Calculated properties

HSE06 on r2SCAN geometries run on Si (Fd-3m), As on Si's site at the Frank partial of vacancy type, Burgers vector 1/3⟨111⟩, line along ⟨110⟩, fault plane (111), core structure: 5/7 ring, with every atom fourfold, one defect per 15.4 Å of line (remark: not checked against measurements) finished: lowest-formation-energy charge state in the dislocation core, E_F at midgap = 1 e, lowest-formation-energy charge state in the bulk crystal, E_F at midgap = 1 e
HSE06 on r2SCAN geometries run on SiC (silicon carbide) (No. 186), O_C at an a-type edge threading dislocation, polytype 4H, 1/3⟨11-20⟩(1-100) slip system, ξ = [0001], minimum-energy core among those found, linear defect density of 1 per 10.1 Å (remark: not checked against measurements) finished: lowest-formation-energy charge state in the dislocation core, E_F at midgap = 0.00 e, lowest-formation-energy charge state in the bulk crystal, E_F at midgap = 2 e, ε(+1/0) − E_VBM,bulk at the core = 1.13 eV, ε(+2/+1) − E_VBM in the bulk = 2.12 eV, ε(+1/0) − E_VBM in the bulk = 2.31 eV